Simulation summary

Within SOGGA, SrY2H8 (space group P4/mmm) is found to have a volume of 14.3 Å³/atom.